DFT results

Al(CH3)2 adsorbed on Al-terminated θ-CuAl2(001) precovered with 10.9 N per nm², 1.46 nm² cell
functional: rev-vdW-DF2
remark: this method missed its lab check on clean surfaces; the surface itself rearranges; may include a further rebuilding of the surface
reaction energy of formation from solid aluminum, gaseous CH4 and gaseous H2: 0.27 eV
adsorption energy relative to that on the clean surface (positive = destabilized): -0.50 eV

Ta(NH)F2* + H* → Ta(NH)F* + HF* on the N-terminated ε-TaN(10-11) surface
functional: harmonic transition-state theory on rev-vdW-DF2
remark: this method missed its lab check on barriers; freeing the products takes more than this barrier; only an estimate, as no saddle converged; a reactant or product has no intact minimum
log10 of the forward reaction rate per site in s⁻¹ at unit coverages and 200 °C: -17.5
log10 of the forward reaction rate per site in s⁻¹ at unit coverages and 300 °C: -12.0
log10 of the forward reaction rate per site in s⁻¹ at unit coverages and 400 °C: -8.1

AlSb (space group F-43m), Tl on Al's site at the intrinsic stacking fault on (111), charge 0, relative to its site in the bulk
functional: HSE06 on r²SCAN geometries (VASP)
remark: not checked against measurements
segregation energy in a hexagonally stacked layer 0.5 Å from the fault centre towards the cation face: -0.013 eV
site energy at 3.1 Å from the fault center toward the anion face (hexagonal stacking): -0.016 eV

wurtzite GaN (space group P63mc), interstitial Si
functional: r²SCAN
Q_Bader(Si), q = +4: 3.15 e
Q_Bader(Si), q = +2: 3.00 e
Q_Bader(Si), q = 0: 0.90 e